DFT results

RuAl(110)/SiO₂(0001) coincidence interface (α-quartz, O-terminated), Mn on Al site, interfacial solute density of one atom per 1.26 nm², 10:6 surface cells in coincidence at 0°, SiO₂ side strained by 1.1% and -1% by DFT-PBEsol (remark: not checked against measurements; an idealized interface, with no sites tried inside the SiO2; the partner has distorted; the interface was relaxed in a higher electronic state) => min E_seg vs. substitutional solute in bulk RuAl (E_seg < 0: segregation favored) 0.51 eV
titanium on Al sites in the RuAl(110) / N-terminated TiN(111) coincidence interface, interfacial solute density of one atom per 1.64 nm², 13:21 surface cells in coincidence at 11.3°, TiN side strained by 1.7% and -1.2% by DFT (r2SCAN) (remark: not checked against measurements; an idealized interface, with no sites tried inside the TiN) => min E_seg vs. substitutional solute in bulk RuAl (E_seg < 0: segregation favored) -0.80 eV
P in place of an interfacial Al atom in the RuAl(110)/Ti(0001) coincidence cell, areal solute density 1/1.26 nm⁻², commensurate 10:18 surface cells, θ = 5.3°, ε(Ti) = -2.2%, -4.2% by DFT-PBEsol (remark: not checked against measurements; an idealized interface, with no sites tried inside the Ti) => min E_seg vs. substitutional solute in bulk RuAl (E_seg < 0: segregation favored) -0.15 eV
Al substituting for Ru at the Σ7 (321)[-111] symmetric tilt grain boundary in CsCl-type RuAl, one antisite atom per 1.00 nm² by DFT-PBEsol (remark: not checked against measurements) => min E_seg vs. substitutional solute in bulk RuAl (E_seg < 0: segregation favored) -0.52 eV